DFT results

r2SCAN0 run on CuAgGa2Se4 (copper silver gallium selenide) (space group I-4, #82) (remark: doubtful: it includes the strain energy of another functional's geometry) finished: excess enthalpy over a mechanical mixture of I-42d AgGaSe2 and I-42d CuGaSe2 = 11.22 meV/atom